Calculated properties

We ran DFT (r2SCAN) on an O atom (of a hydroxyl; neighbours Ga at 2.02 Å (which has 5 O), In at 2.06 Å (5 O); H at 0.981 Å; 0.98 Å from the defect) at interstitial H (charge +1; as a hydroxyl; nearest metals Ga at 2.5 Å, Ga at 2.6 Å, Zn at 2.6 Å, In at 2.7 Å and Ga at 2.9 Å) in amorphous InGaZnO4 with a low mass density of 5.24 g cm⁻³ (remark: not checked against measurements; a learned potential made the glass; without the cell's charged background, about 0.2 eV higher per unit of positive charge; with the core hole its sign may differ) and found that its initial-state ΔBE(O 1s) vs. the O mean in the defect-free film is 0.29 eV and its initial-state O 1s core-level shift (CLS) from the same atom's binding energy in the pristine structure is 1.09 eV.